First-principles data

r2SCAN predicts that PdCu2 [C2/m] (+1.2% uniaxial strain along [100]) has a lowest optical phonon at the zone centre (negative if imaginary) of 106.0 cm⁻¹.
r2SCAN+D3(BJ)-ATM predicts that monoclinic SnSrLi2Te3Se [Cm, No. 8] has a mean electron mass of 0.35 m_e.
r2SCAN gives orthorhombic Cd7S4Se3 [Imm2, No. 44] a mean electron mass of 0.13 m_e.
PBEsol predicts that trigonal PbKCsF6 [P3m1, No. 156] (remark: without LO-TO splitting) has a top optical phonon of 489 cm-1.
r2SCAN gives orthorhombic CuV3 [Cmmm, No. 65] a volume of 13 Å³/atom.
PBEsol predicts that cubic Al3Ru [Pm-3n, No. 223] has a volume of 14 Å³/atom.
PBEsol gives tetragonal IrRu2Sc3 [P4/mmm, No. 123] a phonon-limited resistivity at 300 K of 6 μΩ cm.
HSE06 gives tetragonal AuSr2O4 [I4/mmm, No. 139] a calculated band gap of 0.0 eV.
HSE06 predicts that hexagonal SnZr6Al [P-6m2, No. 187] (in the MgZr6Sn lattice) has a calculated band gap of 0.0 eV.
r2SCAN+D4 gives Cu3AgCl4 [I-42m] (-1.6% biaxial strain in the (001) plane) a volume of 20 Å³/atom.
r2SCAN predicts that trigonal HfNb2TaC4 [P3m1, No. 156] has a calculated band gap of 0.0 eV.
LDA gives monoclinic CsHSe [P21/m, No. 11] a hole mass (harmonic mean over directions) of 0.913 m_e.